{"formula": "wurtzite boron arsenide", "sg": "P63mc", "xc": "HSE06's gap, shifted by Allen-Heine-Cardona theory (r2SCAN) and a learned potential's expansion (of a structure that only it relaxed)", "band gap at 300 K, with r2SCAN's phonons [eV]": 1.65}
{"formula": "wurtzite beryllium telluride", "xc": "HSE06's gap, shifted by Allen-Heine-Cardona theory (r2SCAN) and a learned potential's expansion (of a structure that only it relaxed)", "band gap at 300 K, with r2SCAN's phonons [eV]": 2.77}
{"formula": "cubic rubidium selenide", "xc": "HSE06's gap, shifted by Allen-Heine-Cardona theory (r2SCAN) and a learned potential's expansion (of a structure that only it relaxed)", "band gap at 300 K, with r2SCAN's phonons [eV]": 2.24}